Simulation summary

crystal; case; functional; remark; reactive adsorption energy from the gas (negative if exothermic) [eV]
HfBr4 adsorbed on dried amorphous SiO2, with strained, exposed Si and 1.4 free OH per nm²; coverage 0.69 per nm², reacted: split into HfBr3 (on O and Si) and Br (on Si), 1 Br-Hf bond opened; rev-vdW-DF2//r²SCAN+rVV10; "the same calculation in r2SCAN+rVV10 missed its lab check; one small patch, and a learned potential made the glass; the surface is metastable, as it has a lower form; other products may be lower"; -3.15
GaEt3 adsorbed on bare α-Al2O3(0001); coverage 0.73 per nm², reacted: split into GaC4H10 (on Al and O) and C2H5 (on Al), 1 Ga-C bond opened; RPBE-D3//r²SCAN+rVV10; "not checked against measurements; other products may be lower"; -2.35
H2S adsorbed on the clean NiSi(010) surface, indexed in the Pnma setting with b shortest; coverage 0.89 per nm², reacted: split into SH (on Si) and H (on Si), 1 S-H bond opened; vdW-DF2; "not checked against measurements; the thin slab distorts; the surface is metastable, as it has a lower form; other products may be lower"; -1.43
tBuCOOH adsorbed on Si0.5Ge0.5(100)-(2×1), with one H on each dimer atom; coverage 0.82 per nm², reacted: C5H11O2 (with H from the surface, on Si); r²SCAN+rVV10; "not checked against measurements; one random arrangement of the alloy; other products may be lower"; -1.26
F2 adsorbed on Cl-terminated Si(100)-(2×1) with one Cl per dimer atom; coverage 0.85 per nm², reacted: split into 2 × F (on Si), 1 F-F bond opened; rev-vdW-DF2//r²SCAN+rVV10; "not checked against measurements; other products may be lower"; -6.52
EtOH adsorbed on bare monoclinic HfO2(001); coverage 0.95 per nm², reacted: split into C2H5O (on Hf) and H (on O), 1 O-H bond opened; RPBE-D3//r²SCAN+rVV10; "the surface is metastable, as it has a lower form; other products may be lower"; -2.14
H2Se adsorbed on bare Rh(111); coverage 1.01 per nm², reacted: split into Se (on Rh) and 2 × H (on Rh), 2 Se-H bonds opened; rev-vdW-DF2; "the same calculation in r2SCAN+rVV10 missed its lab check; other products may be lower"; -3.73
InMe3 adsorbed on bare rutile TiO2(110); coverage 0.87 per nm², reacted: split into InC2H6 (on O) and CH3 (on O), 1 In-C bond opened; HSE06-D3//r²SCAN+rVV10; "not checked against measurements; electrons probably enter the slab's conduction band, so it's sensitive to the cell and method; depends on the slab's thickness; other products may be lower"; -1.08
Hf(NMe2)4 adsorbed on Ge(100)-(2×1), with one OH and one H on each dimer, and every OH on the same side of the row; coverage 0.78 per nm², reacted: HfC8H26N4O (with H2O from the surface, on Ge and O); HSE06-D3//r²SCAN+rVV10; "not checked against measurements; other products may be lower"; -2.62
HCl adsorbed on an amorphous Si3N4 surface carrying 4.3 NH2 and 4.3 NH groups per nm²; coverage 0.86 per nm², reacted: split into Cl (unbound) and H (on N), 1 Cl-H bond opened; ωB97M-V//r²SCAN+rVV10; "not checked against measurements; one small patch, and a learned potential made the glass; the surface is metastable, as it has a lower form; other products may be lower"; -1.34
EtOH adsorbed on bare θ-TaN(0001), ending in Ta; coverage 1.12 per nm², reacted: split into C2H5O (on Ta) and H (on Ta), 1 O-H bond opened; r²SCAN+rVV10; "this method missed its lab check; the surface is metastable, as it has a lower form; other products may be lower"; -4.00
HCl adsorbed on the clean GaN(10-10) surface; coverage 1.01 per nm², reacted: split into Cl (on Ga) and H (on N), 1 Cl-H bond opened; rev-vdW-DF2//r²SCAN+rVV10; not checked against measurements; -2.88
Ta(NMe2)5 adsorbed on bare AlN(10-10); coverage 0.59 per nm², reacted: split into TaC8H24N4 (on Al and N) and C2H6N (on Al), 1 Ta-N bond opened; ωB97M-V//r²SCAN+rVV10; "not checked against measurements; other products may be lower"; -5.53
ZnMe2 adsorbed on hydroxylated β-Ga2O3(010), with 5.8 terminal OH and 5.8 bridging OH per nm²; coverage 0.73 per nm², reacted: split into ZnCH3 (on O) and CH3 (on Ga), 1 Zn-C bond opened; RPBE-D3//r²SCAN+rVV10; "not checked against measurements; other products may be lower"; -1.09
dicobalt hexacarbonyl tert-butylacetylene adsorbed on Ru(0001), with a quarter layer of O in hcp hollows (2×2); coverage 0.57 per nm², reacted: split into Co2C12H9O6 (on O and Ru) and H (on Ru), 1 C-H bond opened; vdW-DF2; "not checked against measurements; other products may be lower"; -0.66